DFT results

WMo2ReSe8 in Pmm2 | PBE+D3(BJ) | electronic DOS in a window of about ±0.4 eV centered on the Fermi energy 0.227 states/eV per atom
marcasite-type ruthenium diantimonide in Pnnm, Fe replacing Ru, 1 in 8 | PET-OMat-S+D3(BJ) (machine-learned potential) | substitution energy 0.54 eV
In2AlSb3 in P3m1, (11-20) surface, 6.8 Å film | PET-OMat-S (machine-learned potential) | surface energy 0.40 J m⁻²
TaNbC2 in P4/mmm | PBE | electronic DOS in a window of about ±0.4 eV centered on the Fermi energy 0.345 states/eV per atom | TaC–NbC mixing energy (Fm-3m endmembers as reference) -1.973 meV/atom